Calculated properties

1. Ta₂MnFe₃ (P6₃/mmc, no. 194): DFT (PBEsol) (remark: the magnetic order is undecided) largest atomic moment 0.94 μB, magnetisation 0.00 T, size of the spin polarisation at Fermi level 0.00 %
2. Y₂Ir (Pnma, no. 62): r2SCAN meta-GGA shear modulus 17 GPa, Young's modulus 48 GPa
3. Mg2SnSiP4 (I-4): HSE06 hybrid DFT calculated least direct gap 2.34 eV, calculated band gap with spin-orbit coupling 2.33 eV
4. Ca5Si3 (I4/mcm): r2SCAN meta-GGA shear modulus 31.4 GPa, Young's modulus 76 GPa
5. NaSi (C2/c, no. 15): r2SCAN meta-GGA density 1.79 g/cm³, energy above competing phases -62 meV/atom, cohesive energy 2.94 eV/atom
6. Ba₈SrB₆N₁₂ (Pm-3m, no. 221): HSE06 hybrid DFT calculated band gap 3.21 eV
7. CuGaGeS4 (I-4): HSE06, with r²SCAN's spin-orbit correction calculated band gap in the cell 2.82 eV
8. Cu₃TiSe₄ (P-43m, no. 215): r2SCAN meta-GGA net moment 0.00 μB/atom
9. Rb₂CeO₃ (C2/m, no. 12): HSE06 hybrid DFT volume 19.1 Å³/atom
10. MgAl₄O₇ (C2/c, no. 15): HSE06 hybrid DFT calculated band gap 6.17 eV
11. LiCuTe (F-43m): r2SCAN meta-GGA energy of formation -0.62 eV/atom
12. CaCu₂Se₂ (P-3m1, no. 164): r2SCAN meta-GGA density 5.53 g/cm³, energy above competing phases 51 meV/atom, cohesive energy 3.96 eV/atom